Calculations on the reaction SiCl2F* → SiCl2* + F* on Si-terminated hexagonal MoSi2(10-11) with rev-vdW-DF2 yield a breaking F-Si bond distance at the TS of 1.99 Å, an abs(ν_imag) at the TS, rigid slab of 78 1/cm, a q_ads(TS), net Bader charge of -0.69 e and a ZPVE correction to the forward barrier height of -0.02 eV. With r²SCAN+rVV10, we obtain for one H2O molecule in amorphous SiBCN with 8% H (modelled as Si28B24N54C8H10) (at one cell's bottleneck, centred 1.7 Å from the nearest atom of the undisturbed glass, closest contact O to B 1.63 Å, at the transition state) (remark: the glass is a bond-switching model; for the intact gas, which may also react with the glass; the gas only turns or shifts at the saddle) a net Bader charge on the molecule of -0.02 e, a maximum bond length in the molecule of 0.979 Å, a maximum host-atom displacement of 0.86 Å and a deformation energy of the glass of 1.01 eV. Calculations on the 24 Zn atoms in a-InGaZnO (In:Ga:Zn = 1:3:2) (defect-free, quenched sample 4) with LAK on r²SCAN geometries (remark: such values missed their lab check; a learned potential made the glass) yield a mean abs(C_Q) of Zn-67 over all sites of 20.3 MHz, a ⟨abs(C_Q)⟩ of ⁶⁷Zn over the 20 sites with 4 Zn–O bonds each of 20.6 MHz and a ⟨abs(C_Q)⟩ of ⁶⁷Zn over the 4 sites with 5 Zn–O bonds each of 18.9 MHz. Calculations on fcc Rh asymmetric Σ75 grain boundary (3 -4 0)/(2 -11 10) (52.2°) with interstitial O (site ranked 116 of 164 from the most stable by a learned potential, 0.92 solute atoms per nm²) with LAK + Landauer transport (remark: the same calculation in r2SCAN missed its lab check on pure metals' clean boundaries) yield a solute-induced increase in specific grain boundary resistance of 0.040 fΩ m², an area-normalized resistance of 0.442 fΩ m², a mean reflection coefficient for electrons arriving from the (3 -4 0) grain of 51.1 %, a mean reflection coefficient for electrons arriving from the (2 -11 10) grain of 50.7 % and a conductance per area from the Landauer formula of 1.150 ×10¹⁵ S/m². With r²SCAN+rVV10, we obtain for CH4/Si(110):H, with each top-layer Si bonded to a single H (coverage 0.80 per nm², intact) an energy cost of deforming the surface to its adsorbed geometry of 0.00 eV, a deformation energy of the adsorbate of 0.00 eV, an interaction energy of the deformed adsorbate and surface of -0.10 eV, a nonlocal dispersion contribution to the adsorption energy of -0.07 eV, a change in zero-point energy upon adsorption of 0.02 eV and a maximum adsorbate vibrational wavenumber (harmonic approximation) of 3145 1/cm. With PBE0-D3(BJ)//ωB97X-D3(BJ), we obtain for the gas-phase ion-pair formation e⁻ + PCl2(OSiMe3) → PCl2⁻ + OSiMe3⁺ (rearranged) + e⁻ (remark: not checked against measurements) a thermodynamic energy threshold E_thr at 0 K of 8.80 eV. Calculations on a regular Al-O bond near the interface of amorphous Al2O3 on amorphous InGaZn4O7 (2.9 Å into the amorphous Al2O3 from interface 1, total charge 0, reaction: Al-O + H2 → Al-H + H-O) with HISS (remark: one path at one site in one model; the reactants have a lower arrangement; not checked against measurements) yield an E_a (forward) of 0.08 eV and a total-energy change from initial to final state of -0.11 eV. With r²SCAN+rVV10, we obtain for initially clean monoclinic HfO2(-111) with 1.5 HF per nm² adsorbed (1.31 nm² cell) (remark: from a provisional projection) a ⟨ICOHP⟩ of intact Hf–O back bonds, before modification, surface Hf sites taking up 1 added F of -4.89 eV and a mean ICOHP of the intact Hf–O back bonds after modification, for surface Hf bonded to 1 added F of -4.18 eV. With transition-state theory on r²SCAN+rVV10, we obtain for one H2 molecule in AlN in the amorphous state (at one cell's bottleneck, in a ring of 3 Al and 3 N atoms, centred 1.78 Å from the nearest atom of the undisturbed glass, closest contact H to Al 1.76 Å) (remark: not checked against measurements; a learned potential made the glass; for the intact gas, which may also react with the glass; uncertain by an order of magnitude or more; a real film may be far more permeable) a log10 P at 25 °C for that cell (dilute-gas permeability P in mol/(m·s·Pa)) of -82.5, a log10 P at 200 °C for that cell (dilute-gas permeability P in mol/(m·s·Pa)) of -57.1 and a log10 P at 400 °C for that cell (dilute-gas permeability P in mol/(m·s·Pa)) of -44.3. With r²SCAN+rVV10, we obtain for SF6 adsorbed on bare rutile TiO2(110) (coverage 0.87 per nm², intact) a shortest bond from adsorbate F to surface Ti of 2.61 Å and a largest S-F bond length change upon adsorption of 0.030 Å. With PBEsol, we obtain for Zr-substituted perovskite CaTiO3 (5 Zr on Ti sites per 8 formula units) (one quasi-random cell, stress-free, space group P1, pseudocubic axes a ≤ b ≤ c, single domain at 0 K and fixed strain) (remark: the same calculation in r2SCAN+rVV10 missed its lab check; the cell is polar, so this may be a frozen ferroelectric's response; r2SCAN+rVV10 overestimates undoped CaTiO3's permittivity) a lowest principal static dielectric constant of 36.2, a principal static dielectric constant ε_2 (ε_1 ≤ ε_2 ≤ ε_3) of 48.5 and a largest principal static dielectric constant of 58.4. With RPBE + Boltzmann transport, we obtain for NbRh3 (space group Pm-3m) (remark: the same calculation in r2SCAN missed its lab check) an electron mean free path λ at 295 K, from the ρλ product and the phonon-limited resistivity of 9.83 nm and a current-weighted average mean free path of electrons at 295 K of 11.7 nm. Calculations on the F dopant at the O site of amorphous In-Zn-O with cation ratio In:Zn = 1:2 (at an O site originally bonded to Zn at 1.95 Å, Zn at 1.98 Å, In at 2.17 Å, In at 2.28 Å, Fermi level at the conduction band minimum, against ½F2 and ½O2) with DD-PBE0 (remark: a learned potential made the glass; not checked against measurements; one site in one model) yield a charged-state formation energy (q = +1) of -1.38 eV and a charged-state formation energy (q = -1) of 0.52 eV. Calculations on wurtzite AlN doped with Zr (6.25% of cation sites), charge-compensated by cation vacancies (2.08% of cation sites) ((0001) film at +2% biaxial strain, one quasi-random Al44Zr3N48 cell, single domain) with PBEsol (remark: not checked against measurements) yield a stiffness tensor element c11 of 315 GPa, a stiffness tensor element c12 of 116 GPa, a stiffness tensor element c13 of 110 GPa, a stiffness tensor element c33 of 237 GPa and a stiffness tensor element c44 of 113 GPa. Calculations on SiMe2Cl2 adsorbed on bare α-Al2O3(0001) (coverage 0.73 per nm², intact) with r²SCAN+rVV10 (remark: at best metastable, as a reacted form is lower in r2SCAN+rVV10) yield an energy cost of deforming the surface to its adsorbed geometry of 0.24 eV, a deformation energy of the adsorbate of 0.09 eV, an interaction energy of the deformed adsorbate and surface of -1.41 eV and a nonlocal dispersion contribution to the adsorption energy of -0.35 eV. With r²SCAN+rVV10, we obtain for PCl3/Ru(0001), clean surface (coverage 0.99 per nm², intact) (remark: at best metastable, as a reacted form is lower in r2SCAN+rVV10) a shortest bond from adsorbate Cl to surface Ru of 2.51 Å, a shortest bond from adsorbate P to surface Ru of 2.13 Å and a largest P-Cl bond length change upon adsorption of 0.154 Å. Calculations on the (V_Ga–H_i) defect complex in monoclinic indium gallium zinc oxide InGaZnO4 (space group P2/m) (Ga and Zn ordered in rows, charge -2, Cs symmetry) with HSE06 at r²SCAN's lattice yield a hydrogen–oxygen bond distance in the defect center of 0.978 Å and a H···O distance from the defect H atom to the nearest acceptor it points toward of 2.096 Å. With r²SCAN-D4/SMD//B3LYP-D4 with 12 explicit outer waters, we obtain for the aqueous equilibrium [ScCl(H2O)7]²⁺ + Cl⁻ ⇌ [ScCl2(H2O)5]⁺ + 2 H2O (remark: the same calculation in ωB97M-V/SMD missed its lab check; the method's mean absolute error on like measurements is 1.9 log units) a log10 of the complex formation constant at 25 °C of 1.5. With PBEsol (partly with r²SCAN force constants) + T-matrix and Boltzmann transport, we obtain for the Si_i defect in zincblende InP (space group F-43m) (charge +2, no free-carrier scattering, 1e20 defects/cm³) (remark: the same calculation in r2SCAN missed its lab check on dopants that give free carriers; the defect's scattering is probably a little low) a κ_L at 200 K of 32.1 W m⁻¹ K⁻¹, a κ_L at 400 K of 17.1 W m⁻¹ K⁻¹ and a κ_L at 600 K of 11.6 W m⁻¹ K⁻¹. Calculations on the HF-aided aqueous reaction of water with the SiO2 model cluster Si(OSiH3)F2-OSiH3 that breaks the Si–O bond (3 further explicit waters, etchant at 1 mol/L, associative path) with ωB97M-V/SMD//B3LYP-D4 (remark: this method missed its lab check) yield a ΔG‡(25 °C, largest rise from reactants or any earlier minimum) of 58.4 kJ/mol, a log10 of the Eyring rate constant per bond (s⁻¹) at 25 °C and 1 M etchant of 2.6 and a common logarithm of the per-bond second-order rate constant k_2 in L mol⁻¹ s⁻¹ (Eyring theory, 25 °C, infinite dilution) of 2.6. With RPBE//rev-vdW-DF2, we obtain for Cl atom transfer from adsorbed SiCl2F2 to the Si-terminated Mo3Si(110) surface, leaving SiClF2* (remark: not checked against measurements) a Δ_rE for separately adsorbed species of -0.63 eV. With ωB97X-D3(BJ), we obtain for gaseous iPrCp⁺ (singlet, rearranged, cation of: isopropylcyclopentadienyl radical) a closest C-H distance of 1.091 Å and a shortest C-C distance of 1.395 Å. With r2SCAN, we obtain for Ti on Ta's site in amorphous Ta4N5 (mean over sites) (remark: a learned potential made the glass) a Bader effective charge of Ti, positive for electron loss of 1.77 e, an atoms-in-molecules (AIM) volume of Ti of 8.9 Å^3, a magnetic moment on Ti of 0.0 μB and a distance between Ti and the closest atom of 1.99 Å. Calculations on a free-standing 0.67 nm thick (111) film of Ir (space group Fm-3m) (3 atomic layers, with 7.8 N atoms/nm² adsorbed in an ordered layer on the top face) with PBEsol on rescaled r²SCAN geometries yield a Fermi-level DOS normalized per conductor atom of 0.963 states/(eV atom).